Simulation summary

Within PBEsol on r2SCAN geometries, the recoil ejection of F from the surface of initially bare amorphous InGaZnO4, then modified (added HF: 1.7 per nm²) (kick along the outward normal to the F atom, which has 1 F-Ga bond to the surface and lies 0.36 Å below the highest atom, 1.16 nm² cell at 0 K) (remark: not checked against measurements; a learned potential made the glass) is found to have a frozen-atom removal energy (to take neutral F far away with every atom frozen) of 5.88 eV. The S–N complex (S<sub>O</sub>–N<sub>O</sub>) in β-Ga<sub>2</sub>O<sub>3</sub> (space group #12) (charge 0, spin 1/2, on the O site with 3 Ga at a mean 1.91 Å and the O site with 3 Ga at a mean 1.87 Å, about C1 symmetry, nucleus: S with 3 Ga at 2.19 to 2.28 Å, part of the defect, 3.21 Å from the atom with the most spin) was studied in DD-PBE0 on HSE06 geometries (remark: this charge is never the stable one), where its net spin on the atom (in its Voronoi cell) equals 0.022 electrons. Pd on Al's site in InAlP2 (space group P-4m2) was studied in G₀W₀@r2SCAN + r2SCAN relaxation energies (remark: less sure for a partly filled d or f shell; a doubtful quasiparticle; not converged with the cell's size; not checked against measurements), where its transition level above valence band (0/-1) equals 0.99 eV. Within LAK on r2SCAN geometries, an H atom (neighbours Zn at 1.67 Å (which has 3 O), Zn at 1.76 Å (3 O), Zn at 1.92 Å (3 O); nearest O at 2.46 and 2.78 Å; H at 2.07 Å) at an O vacancy holding two H (charge 0; as two H on metals; the missing O was bonded to 1 Ga and 3 Zn; nearest metals Zn at 2.0 Å, Ga at 2.2 Å, Zn at 2.3 Å, Zn at 2.3 Å and Ga at 3.3 Å) in amorphous Ga-Zn oxide (Ga:Zn = 1:2) (remark: such values missed their lab check, which had only other elements; a learned potential made the glass) is found to have a quadrupole coupling C_Q of ²H of -0.047 MHz and a field-gradient asymmetry η of 0.17. The band of the Si-O stretch of OH bonded to Si (mixed with the motion of the slab's own bonds; 2 modes per cell) at the reacting site after the step O-HfI3* + H2O → O-HfI2(OH)* + HI (earlier: HfI4 binds at O-H and loses I as HI) on hydroxylated (101) face of α-cristobalite SiO<sub>2</sub> with 4.9 OH nm⁻² present as single silanols (slab model with a cell area of 1.6 nm²) was studied in GGA-PBEsol (remark: not checked against measurements; the product may have lower forms; rough, from few k-points), where its infrared intensity (per cell, summed over both in-plane directions) equals 210 km/mol. A metal with a share of the trapped electrons at interstitial H (charge -1; with two electrons trapped on metals) in a-In-Ga-O (cation ratio In:Ga = 3:1) was studied in LAK on r2SCAN geometries (remark: such values missed their lab check; a learned potential made the glass; some sites may ionize in a larger cell; some sites aren't minima in HSE06; some sites include a lasting rearrangement of the glass; most sites are probably less stable than at charge +1), where its size of the quadrupole coupling C_Q of ⁷¹Ga (mean over 8 sites where that is Ga) equals 17.1 MHz, its size of the quadrupole coupling C_Q of ⁷¹Ga (lowest of 8 sites where that is Ga) equals 14.0 MHz, its size of the quadrupole coupling C_Q of ⁷¹Ga (highest of 8 sites where that is Ga) equals 22.5 MHz and its scatter (1σ) of the size of the quadrupole coupling C_Q of ⁷¹Ga (over 8 sites where that is Ga) equals 3.2 MHz. Within rev-vdW-DF2, an ordered monolayer of the phosphonic acid C6H7O3P (R-PO(OH)2 → RPO3H* + H*, R = phenyl, H* on a surface anion) on clean hexagonal La<sub>2</sub>O<sub>3</sub>(0001) (coverage 4.99 molecules nm⁻², 2 per surface cell) (remark: this kind of calculation missed its lab check; such tilts were far too large; protons moved, so the layer isn't quite the equation's product; includes a rearrangement of the surface) is found to have a mean tilt of the tails from the surface normal of 17 degrees. Within RPBE ΔSCF on r2SCAN+rVV10 geometries, an O atom (in CO; bonded to C) of the adsorbed product of the step CoCp(CO)2 → Co(C5H5)(CO)* + CO* on bare Cu(110) (coverage 0.93 per nm²) (remark: its lab check passed, but had no case like this; the product may have lower forms) is found to have a core-level O 1s binding energy (from the Fermi level, calibrated to one measured line) of 532.82 eV. CH<sub>3</sub>CH<sub>2</sub>OH* dissociation to CH<sub>2</sub>CH<sub>2</sub>OH* + H* on CO/Ir(111) with 7.8 CO species/nm² (periodic surface cell of 1.03 square nanometres) was studied in RPBE//rev-vdW-DF2 (remark: the layer rearranges into a higher form than its reference, and a lower one may exist; the barrier may be too high, as the path starts above the reactants' lowest state), where its reverse activation barrier from the separately adsorbed products equals 0.71 eV. the reactant complex of the gas-phase insertion WBr5 + SiF2 → W(SiBrF2)Br4 (doublet) was studied in r2SCAN-D4//ωB97X-D3(BJ) (remark: not checked against measurements; strong spin-orbit coupling is left out), where its enthalpy at 298 K relative to the separated reactants equals -34.3 kJ/mol. Within PBEsol on r2SCAN geometries, substitutional Si on the W site in amorphous W<sub>50</sub>Si<sub>20</sub>N<sub>30</sub> (site average) (remark: not checked against measurements; a learned potential made the glass) is found to have a substitution energy (against bulk Si and bulk W) of 0.33 eV. the aqueous cleavage of the Si-O bond of Si(CH<sub>2</sub>Cl)(CH<sub>3</sub>)<sub>2</sub>-OSiH<sub>3</sub> (a cluster model of a silylated oxide or low-k film) by water (extra explicit H2O: 3, medium: pure water, mechanism: associative) was studied in ωB97M-V/C-PCM//B3LYP-D4 (remark: this method missed its lab check; the change with temperature is unreliable), where its log10 of the Eyring rate per bond in s⁻¹ (80 °C, in pure water) equals -9.7 and its log10 of the Eyring rate per bond in s⁻¹ (160 °C, in pure water) equals -7.3. Within LC-ωPBE-D3(BJ)/SMD//B3LYP-D4, the aqueous cleavage of the Ge-O bond of Ge(OH)3-OGe(OH)3 (a cluster model of GeO2) by F⁻ (4 further explicit waters, etchant at 1 mol/L, associative path) (remark: this method missed its lab check) is found to have a Gibbs energy of the reactant complex relative to the separated reactants (25 °C) of -5.3 kJ/mol, a Gibbs energy of the first transition state relative to the separated reactants (Ge-F forms, 25 °C) of 10.1 kJ/mol, a Gibbs energy of the first intermediate relative to the separated reactants (adduct, 25 °C) of -6.3 kJ/mol, a Gibbs energy of the second transition state relative to the separated reactants (H transfer, 25 °C) of 50.4 kJ/mol, a Gibbs energy of the second intermediate relative to the separated reactants (adduct, 25 °C) of 50.5 kJ/mol and a Gibbs energy of the third transition state relative to the separated reactants (Ge-O breaks and H transfer, 25 °C) of 54.1 kJ/mol. The band of the Hf-Cl stretch of Cl bonded to Hf (the lower in wavenumber of 2 such; one mode per cell) at the reacting site after the step O-HfCl3* + H2O → O-HfCl2(OH)* + HCl (earlier: HfCl4 binds at O-H and loses Cl as HCl) on amorphous HfO2 with 6.7 OH per nm² (1.2 nm² cell) was studied in r2SCAN+rVV10 (remark: not checked against measurements; one small patch, and a learned potential made the glass; the product may have lower forms; less sure, as it couples to atoms that were held), where its infrared intensity (per cell, field normal to the surface) equals 4.4 km/mol. Within DD-r2SCAN, Os on the Ge site (Os<sub>Ge</sub>) in argutite (GeO<sub>2</sub>) (spin-polarized, total moment 0 μB at charge state +2 and 1 μB at charge state +1) (remark: a lower electronic state was found; such barriers missed their lab check, and real ones can be far lower) is found to have a classical capture barrier from the configuration-coordinate curves (hole capture at charge +1) of 0.04 eV and a Marcus capture barrier (hole capture at charge +1) of 0.03 eV. Within DD-RSH-CAM, Mo on the Ga site (Mo<sub>Ga</sub>) in ordered Ga<sub>0.5</sub>Al<sub>0.5</sub>Sb (space group #115) (ordered phase of the alloy) is found to have a zero phonon line (electron capture at charge +1) of 0.72 eV, a relaxation energy (electron capture at charge +1) of 0.17 eV, a mean phonon energy (electron capture at charge +1) of 18 meV, a lower bound on the Huang Rhys factor (electron capture at charge +1) of 9.2, a classical barrier to nonradiative capture (electron capture at charge +1) of 0.47 eV and an emission peak if radiative (electron capture at charge +1) of 0.56 eV. the aqueous reaction C6H16Si4 (SMILES C1[SiH]2C[SiH]3C[SiH]1C[SiH](C2)C3) + H2O → C6H18OSi4 (SMILES C[SiH]1C[SiH]2C[SiH](O)C[SiH](C1)C2) (1 M in pure H2O, no dissociation, no explicit solvent waters) was studied in ωB97M-V/C-PCM//B3LYP-D4 (remark: checked against only a few measurements), where its Gibbs energy of reaction at 25 °C equals -57.6 kJ/mol. Within HSE, Ge on Y's site next to Zr on Y's site in cubic Y2O3 (space group Ia-3) (charge +1, spin 1/2, on the Y site with 6 O at a mean 2.28 Å and the Y site with 6 O at a mean 2.28 Å, about C1 symmetry, nucleus: O with 1 Ge at 1.90 Å and 3 Y at 2.37 to 2.52 Å, 1.9 Å from the atom with the most spin) (remark: this charge is never the stable one) is found to have a principal ¹⁷O hyperfine value (smallest in size) of -64.0 MHz, a principal ¹⁷O hyperfine value (middle in size) of -64.2 MHz, a principal ¹⁷O hyperfine value (largest in size) of -123 MHz and a core-polarization part of the isotropic ¹⁷O hyperfine coupling of 15.3 MHz. Within HSE06 ΔSCF, an added Cl atom (bonded to 1 Zr at 2.40 Å and 2 Hf at 2.52 to 2.83 Å; 0.6 Å into the orthorhombic Hf0.5Zr0.5O2 from the interface) at an O vacancy with added Cl (charge +1; 0.6 Å into the orthorhombic Hf0.5Zr0.5O2 from the interface) in a stack of layer of (100)-oriented o-Hf<sub>0.5</sub>Zr<sub>0.5</sub>O<sub>2</sub> with an amorphous SiO<sub>2</sub> underlayer (remark: atoms' shifts narrowly missed their lab check; one small model of the interface; the alloy is an ordered stand-in) is found to have a core-level Cl 2p3/2 binding energy (from the valence band maximum of orthorhombic Hf0.5Zr0.5O2, calibrated to one measured line) of 196.68 eV. The He–vacancy complex in Co (space group #194) (FM order, CN(He–Co) = 12) was studied in RPBE, where its shortest He-Co distance equals 2.53 Å and its distance of He from the nearest ideal Co site (a vacated one) equals 0.00 Å. The reaction Ti* + 2 In(CH3)3(g) → [2 In in Ti's place, with 2 CH3 adsorbed]* + Ti(CH3)4(g) at a top Ti atom (originally bonded to 5 O) on TiO<sub>2</sub> (rutile, P4₂/mnm, clean (110) surface) (in-plane supercell area: 1.15 nm2) was studied in HSE06-D3(BJ)//r2SCAN+rVV10 (remark: not checked against measurements; a state may be metastable; sensitive to the slab's thickness; the new atom lies far from the old one's site), where its reaction energy of the conversion equals 1.33 eV. loss of a C atom from CH<sub>2</sub>C* to the Si/Ti-terminated Ti<sub>5</sub>Si<sub>3</sub>(0001) surface, leaving CH<sub>2</sub>* + C* was studied in r2SCAN+rVV10//rev-vdW-DF2 (remark: not checked against measurements; run without spin, with rev-vdW-DF2's change with spin added; the program warned about an electronic state; an adsorbed atom has sunk below the surface), where its reaction energy (each species adsorbed separately) equals -2.66 eV. Within RPBE//rev-vdW-DF2, the dissociation of HfBr<sub>4</sub>* into HfBr<sub>3</sub>* and Br* on the Si-terminated HfSi(210) surface (lattice parameters b < c < a) is found to have an activation barrier from the adsorbed reactant of 0.53 eV and an energy of the transition state relative to the gas-phase reactant of -0.59 eV. Within HISS, an O vacancy with added H and OH near the interface of SiO2 on the polar faces of 4H-SiC (0.9 Å deep in amorphous SiO<sub>2</sub> measured from interface 1, SiO<sub>2</sub> on the (0001) Si face of 4H-SiC) (remark: one site in one model; shallow levels aren't counted; a lower structure may be missing) is found to have a stable charge with the Fermi level at the VBM of 4H-SiC of 2 e and a stable charge with the Fermi level at the CBM of 4H-SiC of 0.00 e.